crystal & symmetry & system & method & result & experimental value \\
\hline
TiPd$_{4}$ & I4/m & on the lattice of CrPd4 & DFT (r2SCAN) & lowest optical phonon at the zone centre (negative if imaginary) 119.2 cm⁻¹ & - \\
B$_{4}$NP$_{2}$As & Pm & - & GFN1-xTB (tight binding) & lowest optical phonon at the zone centre (negative if imaginary) 170.3 cm⁻¹ & - \\
AgCuZnSiSe$_{4}$ & I-4 & +1% biaxial strain in the (100) plane, other dimensions held & DFT (PBEsol) & lowest optical phonon at the zone centre (negative if imaginary) 46.81 cm⁻¹ & - \\
CdHg$_{2}$Zn$_{2}$Te$_{5}$ & I-4m2 & - & DFT (PBEsol) & lowest optical phonon at the zone centre (negative if imaginary) 21.83 cm⁻¹ & - \\
Sr$_{2}$PdPtP$_{2}$ & Pc & - & MACE-MPA-0 (machine-learned potential) & lowest optical phonon at the zone centre (negative if imaginary) 65.90 cm⁻¹ & - \\
SrCaCdAsSb & Cmc2$_{1}$ & +2% uniaxial strain along [100], other dimensions held & DFT (PBEsol) & lowest optical phonon at the zone centre (negative if imaginary) 47.99 cm⁻¹ & - \\
AlWN$_{3}$ & Ama2 & - & PET-OMAD-S (machine-learned potential) & lowest optical phonon at the zone centre (negative if imaginary) 54.79 cm⁻¹ & - \\
Re5Ga & Cmmm & +3% biaxial strain in the (100) plane & hybrid DFT (HSE06) & lowest optical phonon at the zone centre (negative if imaginary) -26.04 cm⁻¹ & - \\
SBr & Aea2 & at 4 GPa & HSE06+D3 & lowest optical phonon at the zone centre (negative if imaginary) 40.34 cm⁻¹ & - \\
Cu2CdSiS2Te2 & C2 & +2% uniaxial strain along [001] & PET-OMat-S (machine-learned potential) & lowest optical phonon at the zone centre (negative if imaginary) 49.28 cm⁻¹ & - \\
K$_{2}$NaBi & F-43m & - & DFT (PBEsol) & lowest optical phonon at the zone centre (negative if imaginary) 66.28 cm⁻¹; mean lattice thermal conductivity at 300 K 0.512 W/(m K); mean lattice thermal conductivity at 300 K with a single isotope of each element 0.512 W/(m K) & - \\
wurtzite CdS & - & -1% uniaxial strain along [0001] & DFT (PBEsol) & lowest optical phonon at the zone centre (negative if imaginary) 41.32 cm⁻¹; mean lattice thermal conductivity at 300 K 14.09 W/(m K); lattice thermal conductivity across the c axis at 300 K 14.13 W/(m K); lattice thermal conductivity along the c axis at 300 K 14.00 W/(m K); mean lattice thermal conductivity at 300 K with a single isotope of each element 14.82 W/(m K) & unstrained CdS (P63mc): thermal conductivity 0.16 W/(cm K), or 16 W/(m K) (283 K); unstrained CdS (greenockite, P63mc): thermal conductivity 14 W/(m K) (in the basal plane), thermal conductivity 16 W/(m K) (along c) \\